Calculated properties

the aqueous cleavage of the Si-N bond of Si(NH2)3-NH2 (a cluster model of silicon nitride) by water (helped by H3PO4), 3 further explicit waters, etchant at 1 mol/L, associative path / r2SCAN-D4/SMD//B3LYP-D4 (remark: this method missed its lab check; ωB97M-V's Si-N barriers are far below those from measured etch rates) / free energy of activation ΔG_act (25 °C, max. rise from reactants or any prior minimum) 34.2 kJ mol⁻¹ / log10 of the Eyring rate constant per bond (s⁻¹) at 25 °C and 1 M etchant 6.8
HfZrO4 (space group Pc, monoclinic), Si_Hf–W_Hf, polar orthorhombic phase, Hf and Zr in alternate (001) planes, charge +1, spin 1/2, about C1 symmetry, nucleus: W with 7 O at 1.87 to 2.36 Å, part of the defect and with the most spin / PBEsol on HSE06 geometries / spin density integrated over the atom's Voronoi cell 0.673 electrons